3C-SiC (F-43m) with P on 6.25% of the C sites (3.0×10²¹ cm⁻³), periodic array of neutral dopants, at the undoped r2SCAN lattice, no spin-orbit coupling; r2SCAN (remark: not checked against measurements); relative band velocity at E_F (doped/undoped, with the dopant-array band-folding correction): 1; unfolded spectral weight at the Fermi level: 90 %; relative P weight in the band's Fermi-surface states: 5.3 %; projected weight of the undoped band on the atom to be replaced, at the Fermi surface: 1.5 %
4H-SiC (space group P6₃mc) with 1.56% of the C atoms replaced by P (7.6×10²⁰ cm⁻³), neutral dopant in a periodic supercell, hexagonal site with 4 Si neighbors, undoped r2SCAN lattice parameters, 3m site symmetry, without SOC; LAK on r2SCAN geometries (remark: not checked against measurements; another form is close in energy, and other methods may prefer it); relative band velocity at E_F (doped/undoped, with the dopant-array band-folding correction): 1; unfolded spectral weight at the Fermi level: 97 %; relative P weight in the band's Fermi-surface states: 2.4 %; projected weight of the undoped band on the atom to be replaced, at the Fermi surface: 0.3 %
R3m InGaZnO4 with 11.1% of the Zn atoms replaced by Mg (1.4×10²¹ cm⁻³), Ga and Zn ordered into separate layers, periodic impurities in the neutral charge state, lattice vectors from r2SCAN before doping, SOC off; LAK on r2SCAN geometries (remark: not checked against measurements); v_doped/v_undoped (conduction band velocity, supercell folding corrected, at the filling level for one electron per dopant): 0.99; spectral weight of the unfolded conduction band at the level corresponding to one electron per dopant: 100 %; Mg-projected weight of the conduction band at the E_F expected for one electron per dopant: 0.2 %; site-projected conduction-band weight (replaced atom, before doping, at the level reached with one electron per dopant): 0.9 %
SnO2:Bi (P42/mnm, 2.08% of Sn sites, [Bi] = 5.7×10²⁰ cm⁻³), neutral dopants in a periodic supercell, undoped r2SCAN lattice parameters, without SOC; TASK on r2SCAN geometries (remark: not checked against measurements); v_doped/v_undoped (conduction band velocity, supercell folding corrected, at the filling level for one electron per dopant): 0.94; spectral weight of the unfolded conduction band at the level corresponding to one electron per dopant: 84 %; Bi-projected weight of the conduction band at the E_F expected for one electron per dopant: 1.9 %; site-projected conduction-band weight (replaced atom, before doping, at the level reached with one electron per dopant): 1.2 %
As-doped 2H-WS2 (P63/mmc) with 1% of S sites substituted (3.7×10²⁰ cm⁻³), bulk layered structure, periodically repeated neutral impurities, r2SCAN+rVV10 lattice of the pure host, spin-orbit coupling not included; LAK on r2SCAN+rVV10 geometries (remark: not checked against measurements); relative band velocity at E_F (doped/undoped, with the dopant-array band-folding correction): 0.98; unfolded spectral weight at the Fermi level: 91 %; relative As weight in the band's Fermi-surface states: 1.9 %; projected weight of the undoped band on the atom to be replaced, at the Fermi surface: 0.3 %
Al-substituted 4H-SiC (P63mc, 6.25% of C atoms replaced, dopant density 3.0×10²¹ cm⁻³), neutral dopant in a periodic supercell, hexagonal site with 4 Si neighbors, undoped r2SCAN lattice parameters, 3m site symmetry, without SOC; HSE06 on r2SCAN geometries (remark: not checked against measurements; another form is close in energy, and other methods may prefer it); band velocity relative to the undoped band's (corrected for the array's band folding, valence band, at the level that one hole per dopant would reach): 0.76; spectral weight remaining in the unfolded VB where the Fermi level would lie for one hole per dopant: 64 %; share of the band on Al (valence band, at the level that one hole per dopant would reach): 0.2 %; share of the band on the replaced atom before doping (valence band, at the level that one hole per dopant would reach): 4.6 %
monoclinic β-Ga2O3 (C2/m) with 8.33% of the Ga atoms replaced by Tl (3.2×10²¹ cm⁻³), periodic supercell, dopant charge state q = 0, site next to 6 O, undoped r2SCAN cell parameters, site point group m, SOC not included; r2SCAN (remark: not checked against measurements); v_doped/v_undoped (conduction band velocity, supercell folding corrected, at the filling level for one electron per dopant): 0.81; spectral weight of the unfolded conduction band at the level corresponding to one electron per dopant: 59 %; Tl-projected weight of the conduction band at the E_F expected for one electron per dopant: 32 %; site-projected conduction-band weight (replaced atom, before doping, at the level reached with one electron per dopant): 4.0 %
Si3Ge in the P-4m2 structure with 6.25% substitution of Ge by Sn (7.5×10²⁰ cm⁻³), non-SOC calculation, ordered alloy host at its undoped r2SCAN lattice constants, periodic neutral impurity array; r2SCAN (remark: not checked against measurements); v_doped/v_undoped (conduction band velocity, supercell folding corrected, at the filling level for one electron per dopant): 1; spectral weight of the unfolded conduction band at the level corresponding to one electron per dopant: 99 %; Sn-projected weight of the conduction band at the E_F expected for one electron per dopant: 1.8 %; site-projected conduction-band weight (replaced atom, before doping, at the level reached with one electron per dopant): 1.7 %